Simulation summary

Compound, Case, Functional, Remark, Result
"Si(100)-(2×1), with one Cl on each dimer atom", "one impact of a neutral 25 eV Ne atom, incident along the normal, on a line that passes 1.91 Å from Si 1.2 Å below the top and 0.14 Å from Si 2.5 Å below the top, slab at 0 K, at the moment of the greatest force on the projectile", r2SCAN molecular dynamics, "one trajectory, not a mean", force acting on the projectile 41.3 eV/Å; projectile–Si nearest-neighbor distance 1.22 Å; kinetic energy carried by the projectile 3.76 eV
"bare α-quartz SiO2(0001), closed by siloxane bridges", "one impact of a neutral 25 eV Kr atom, incident along the normal, aimed at a point 0.1 Å from the highest Si atom, on a line that passes 1.57 Å from O at the top and 1.51 Å from O 0.1 Å below the top, slab at 0 K, at the moment of the greatest force on the projectile", r2SCAN molecular dynamics, "one trajectory, not a mean", "force acting on the projectile 33.4 eV/Å; projectile–Si nearest-neighbor distance 1.74 Å; projectile position along the inward surface normal, with the highest host atom as zero -0.95 Å; kinetic energy carried by the projectile 6.65 eV"
adsorbate-free Cu(111), "one impact of a neutral 35 eV Ar atom, normal incidence, aimed at a point 0.1 Å from the middle of the widest gap between the top atoms, trajectory passing 1.36 Å and 1.47 Å from two topmost Cu atoms, slab at 0 K, at peak force on the projectile", r2SCAN molecular dynamics, "one trajectory, not a mean", "force acting on the projectile 27.6 eV/Å; projectile–Cu nearest-neighbor distance 1.58 Å; projectile position along the inward surface normal, with the highest host atom as zero -0.62 Å; kinetic energy carried by the projectile 15.94 eV"